Computed values

Formula & Space group & System & Theory & Remark & E$_{form}$ [eV per atom] \\
\hline
monoclinic ordered Cs$_{0.5}$K$_{0.5}$IO$_3$ & Pm, no. 6 & - & PBEsol & doubtful: two programs disagree under PBEsol & -1.11 \\
orthorhombic Ca1 S5 Sn2 & Pmmn, no. 59 & - & r2SCAN+D3(BJ) & - & -0.97 \\
Cu2ZrTe3 & C2/m & - & r2SCAN+D3(BJ) & - & -0.59 \\
monoclinic Se8 Ta1 Zr3 & C2/m, no. 12 & freestanding sheet, 1 layer & HSE06+D3(BJ) & doubtful: it includes the strain energy of another functional's geometry & -1.18 \\
monoclinic Bi3 Pd2 Sr2 & C2/m, no. 12 & - & r²SCAN & - & -0.63 \\
Y3Sc2AlIn2N8 & P2/m & - & LDA & doubtful: it includes the strain energy of another functional's geometry & -1.43 \\
rhombohedral Al4 Ni1 Pt2 & R-3m, no. 166 & - & r2SCAN+rVV10 & - & -0.92 \\
cubic F6 Hg1 K1 Li1 Rb1 & F-43m, no. 216 & - & LDA & - & -2.54 \\